{"compound": "CsHg₂Cl₅", "space_group": "P2₁/m", "method": "HSE06", "calculated VBM–CBM gap [eV]": 3.67}